chalcopyrite ZnSnN2 (I-42d) (-1% biaxial strain in the (001) plane) was studied in r2SCAN, where its lowest optical phonon frequency at Γ (imaginary shown as negative) equals 139.4 cm^-1.